{"compound": "amorphous Si36N22C28H54 (SiCN:H, [H] = 39 at.%)", "system": "reaction Si-CH3 + H2S → Si-SH + CH4 of one molecule with one Si-CH3 bond, at one 1.87 Å bond picked for a low product, with the attacked Si bonded to 2 N and 2 C, and the leaving C to 3 H and 1 Si at angles of 109°, 110° and 114° to the bond, in the product", "method": "r2SCAN+rVV10", "remark": "the glass is a bond-switching model", "Bader charge on the attacked Si atom [e]": 2.86, "partial charge (Bader) on the molecule's S [e]": -0.66}